DFT results

At the DFT (r2SCAN) level, Rb2BO2(OH) [Pnma, #62] shows an electron effective mass along [010] of 0.47 m_e, a m_e*[100] of 0.51 m_e and a m_e*[001] of 0.55 m_e.
At the r2SCAN+U+rVV10 level, MnGeO2Br [P2_1/m, #11] shows an electron effective mass along a direction 2° from [100] of 1.5 m_e, an electron effective mass along [010] of 5.5 m_e and an electron mass 2° off the ab-plane normal of 14 m_e.
At the r2SCAN+rVV10 level, Cs2PbBr3Cl [Immm, #71] shows an electron effective mass along [010] of 0.10 m_e, a m_e*[100] of 0.88 m_e and a m_e*[001] of 46 m_e.
At the DFT (r2SCAN) level, Cs4PtTe [P4/mmm] shows a conduction-band effective mass parallel to the ab plane of 0.42 m_e and a m_e*[001] of 0.56 m_e.
According to r2SCAN+U, Na3Y3MoO8 (sodium yttrium molybdenum oxide) [C2/m, #12] has an electron effective mass along [010] of 1.5 m_e and a m_e*[001] of 5.7 m_e.
At the r2SCAN+rVV10 level, K2Cd3Br8 (potassium cadmium bromide) [C2/m, #12] shows an electron effective mass along [010] of 0.35 m_e, an effective mass m_n* for electrons 8° away from the c axis of 0.40 m_e and an effective mass of electrons at an angle of 8° to the normal of the (100) plane of 0.42 m_e.
According to DFT (r2SCAN), SrHgF5 (strontium mercury fluoride) [C2/c, #15] has a m_e*[001] of 9.3 m_e, an electron effective mass along [010] of 9.9 m_e and a conduction-band effective mass along the bc-plane normal of 13 m_e.
At the DFT (r2SCAN) level, Mn2P2S7 [C2, #5] shows a conduction-band effective mass at 10° from [101] of 1.2 m_e, an electron effective mass along [010] of 2.0 m_e and a conduction-band effective mass at 4° from [10−1] of 3.4 m_e.
At the r2SCAN+rVV10 level, C16H15ClN2O6 [P-1, #2] shows a conduction-band effective mass at 21° from [1−10] of 2.8 m_e and an electron effective mass along a direction 20° from [100] of 6.4 m_e.
At the DFT (r2SCAN) level, Na4TiS4 (sodium titanium sulfide) [P-42_1c, #114] shows a conduction-band effective mass parallel to the ab plane of 2.3 m_e and a m_e*[001] of 4.5 m_e.
At the r2SCAN+rVV10 level, MgGa2Te4 (magnesium gallium telluride) [I-4, #82] shows a conduction-band effective mass parallel to the ab plane of 0.48 m_e and a m_e*[001] of 0.39 m_e.
At the r2SCAN+rVV10 level, C10H18Cu2N4O10 [P-1] shows a conduction-band effective mass at 19° from [10−1] of 12 m_e and a conduction-band effective mass at 8° from [101] of 20 m_e.
At the r2SCAN+rVV10 level, Al2Se3 (aluminum selenide) [P2_1/c, #14] shows a m_e*[100] of 0.36 m_e, an electron effective mass along [010] of 0.57 m_e and a m_e*[001] of 1.6 m_e.
At the DFT (r2SCAN) level, Li4Sr3Si2N6 [C2/m, #12] shows an electron effective mass along [010] of 0.33 m_e, a conduction-band effective mass at 21° from [10−1] of 1.4 m_e and a conduction-band effective mass at 21° from [101] of 3.5 m_e.
According to DFT (r2SCAN), KLaF4 (potassium lanthanum fluoride) [Pnma, #62] has an electron effective mass along [010] of 20 m_e.
At the DFT (r2SCAN) level, CuMg14ZnO16 (copper magnesium zinc oxide) [P4/mmm, #123] shows a conduction-band effective mass parallel to the ab plane of 35 m_e and a m_e*[001] of 1.5 m_e.
At the r2SCAN+rVV10 level, Tl2Sc2PaS6 [C2/m] shows an electron effective mass along [010] of 1.8 m_e, an electron effective mass along a direction 7° from [100] of 2.1 m_e and an electron mass 7° off the ab-plane normal of 3.5 m_e.
At the r2SCAN+rVV10 level, Rb2AgCrS4 [Fddd] shows a m_e*[100] of 6.1 m_e and a m_e*[001] of 11 m_e.
According to r2SCAN+rVV10, Fr3Sb2Br9 [P-3m1, #164] has a conduction-band effective mass parallel to the ab plane of 0.46 m_e and a m_e*[001] of 0.44 m_e.
At the DFT (r2SCAN) level, AgRhSe2 [C2/m] shows an electron effective mass along a direction 17° from [100] of 0.22 m_e, an electron mass 17° off the ab-plane normal of 0.24 m_e and an electron effective mass along [010] of 0.25 m_e.
At the r2SCAN+rVV10 level, Ge3AsP2 [C2/m, #12] shows an electron mass 17° off the ab-plane normal of 0.30 m_e, an electron effective mass along [010] of 0.39 m_e and an electron effective mass along a direction 17° from [100] of 0.94 m_e.
According to r2SCAN+rVV10, (C6H4O2)(C6I2F4) [P-1] has an effective mass of electrons at an angle of 6° to the crystallographic b axis of 1.5 m_e and an electron mass 6° off the ab-plane normal of 11 m_e.
At the DFT (r2SCAN) level, KCuZrSe3 (potassium copper zirconium selenide) [Cmcm, #63] shows a m_e*[100] of 0.25 m_e, an electron effective mass along [010] of 6.0 m_e and a m_e*[001] of 7.0 m_e.
According to r2SCAN+rVV10, NaZnSbS3 [P2_1/m, #11] has an effective mass of electrons at an angle of 21° to the normal of the (100) plane of 0.42 m_e, an electron effective mass along [010] of 0.62 m_e and a conduction-band effective mass at 13° from [10−1] of 1.3 m_e.